transition state 3 along the aqueous-phase H₂O₂ oxidation pathway of the In-As bond in cluster In(OH)₂(H₂O)-AsH₂, representing InAs, 1 further explicit water, etchant at 1 mol/L, multistep oxidation; at this point: In-As breaks; ωB97M-V/SMD//B3LYP-D4; WBI of the In–As bond to the leaving group: 0.23; IAO charge on the central In atom: 1.51 e; IAO-derived partial atomic charge on the As being displaced: 0.64 e